First-principles data

MgPd14Pt (P4/mmm); r²SCAN; Bader volume averaged over Mg sites 5.3 Å^3; Bader volume averaged over Pd sites 15.6 Å^3; Bader volume averaged over Pt sites 16.9 Å^3
Cu4KF8 (C2/m, monoclinic); r2SCAN+U; Bader volume averaged over K sites 20.3 Å^3; Bader volume averaged over Cu sites 10.1 Å^3; Bader volume averaged over F sites 14.6 Å^3
Ag2Pt3Pd (P-3m1, trigonal); r²SCAN; Bader volume averaged over Pd sites 14.4 Å^3; Bader volume averaged over Pt sites 16.9 Å^3; Bader volume averaged over Ag sites 14.6 Å^3
CaIr3Ga2 (P6/mmm); r²SCAN; Bader volume averaged over Ca sites 13.4 Å^3; Bader volume averaged over Ir sites 21.9 Å^3; Bader volume averaged over Ga sites 12.1 Å^3
PuMnF6 (Fm-3m, cubic); r2SCAN+U; Bader volume averaged over Mn sites 9.6 Å^3; Bader volume averaged over Pu sites 16.9 Å^3; Bader volume averaged over F sites 17.3 Å^3
Ga4IrNi2Sr (R-3m, rhombohedral); r²SCAN; Bader volume averaged over Sr sites 20.6 Å^3; Bader volume averaged over Ni sites 14.7 Å^3; Bader volume averaged over Ir sites 18.4 Å^3; Bader volume averaged over Ga sites 17.4 Å^3
YHoCs2Se4 (P2/m, monoclinic); r2SCAN+rVV10; Bader volume averaged over Cs sites 36.5 Å^3; Bader volume averaged over Ho sites 16.3 Å^3; Bader volume averaged over Y sites 15.4 Å^3; Bader volume averaged over Se sites 37.3 Å^3
IrLaSi2 (Cmcm, orthorhombic); r²SCAN; Bader volume averaged over La sites 20.9 Å^3; Bader volume averaged over Ir sites 24.3 Å^3; Bader volume averaged over Si sites 16.3 Å^3
Pb3Rb2Cl8 (C2/m, monoclinic); r2SCAN+rVV10; Bader volume averaged over Rb sites 28.5 Å^3; Bader volume averaged over Pb sites 24.5 Å^3; Bader volume averaged over Cl sites 36.0 Å^3
Sr2La3Co4FeO15 (R3m); r2SCAN+U; Bader volume averaged over Sr sites 15.0 Å^3; Bader volume averaged over La sites 17.2 Å^3; Bader volume averaged over Co sites 6.9 Å^3; Bader volume averaged over Fe sites 6.6 Å^3; Bader volume averaged over O sites 11.1 Å^3
La2MgPt3Ga4 (P-4m2); r²SCAN; Bader volume averaged over La sites 21.9 Å^3; Bader volume averaged over Mg sites 6.5 Å^3; Bader volume averaged over Pt sites 26.8 Å^3; Bader volume averaged over Ga sites 17.6 Å^3
W5VTa2 (I4/mmm, tetragonal); r²SCAN; Bader volume averaged over Ta sites 14.2 Å^3; Bader volume averaged over V sites 10.6 Å^3; Bader volume averaged over W sites 17.8 Å^3
tinaksite (K2NaCa2TiSi7O20H); r²SCAN; Bader volume averaged over O sites 17.0 Å^3
HgBiAs (P3m1); r2SCAN+rVV10; Bader volume averaged over Hg sites 28.6 Å^3; Bader volume averaged over Bi sites 28.2 Å^3; Bader volume averaged over As sites 25.4 Å^3
LaYCu2GeSi (P3m1); r²SCAN; Bader volume averaged over La sites 22.5 Å^3; Bader volume averaged over Y sites 15.3 Å^3; Bader volume averaged over Cu sites 17.4 Å^3; Bader volume averaged over Ge sites 24.7 Å^3; Bader volume averaged over Si sites 24.2 Å^3
SnGa2Ni5 (I4/mmm, tetragonal); r²SCAN; Bader volume averaged over Ni sites 11.9 Å^3; Bader volume averaged over Ga sites 11.5 Å^3; Bader volume averaged over Sn sites 15.5 Å^3